Simulation summary

Compound; Symmetry; Functional; Theoretical band gap Eg [eV]
triclinic ordered MgAs0.5P3.5; P1, triclinic; SCAN+rVV10; 0.7